formula & symmetry & case & functional & remark & result \\
\hline
half-Heusler yttrium platinum bismuthide & - & neutral vacancy on the Bi sublattice (VBi), vs. pure elements, 24 atoms/cell & WC & doubtful: it includes the strain energy of another functional's geometry & ΔEf 3.37 eV \\
orthorhombic BiFeI & Pmn21 & (100) slab, t_film = 5.6 Å & DFT (PBE) & doubtful & surface formation energy 0.31 J m-2 \\
orthorhombic barium zinc fluoride & Cmc21 & (010) slab, t_film = 21.8 Å & r2SCAN meta-GGA & - & surface formation energy 0.35 J m-2 \\
rhombohedral ordered Ge0.5Sn0.5TiO4 & R3m & - & AM05 & - & calculated energy band gap 3.71 eV \\
monoclinic ordered MgSi0.5Ge0.5O3 & Cm & neutral vacancy on the Mg sublattice (VMg) (6-fold site), calculated in a cell of 30 atoms & DFT (PBEsol) & - & calculated largest energy gap near the Fermi level 2.895 eV; calculated occupied-unoccupied gap 0.000 eV \\
CaHBr & P4/nmm & sheet, 2 layers & PBEsol+D3(BJ) & - & CBM depth below vacuum 2.90 eV \\
tetragonal ordered Ga0.5Al0.5N & P4/mmm & (110) slab, t_film = 4.1 Å & rSCAN & - & CBM depth below vacuum 3.14 eV \\
In2GaSb3 & P3m1 & Mg substituting for Ga, 1 in 4 & r2SCAN meta-GGA & - & N(E) within ~0.4 eV of EF 0.165 states/eV per atom \\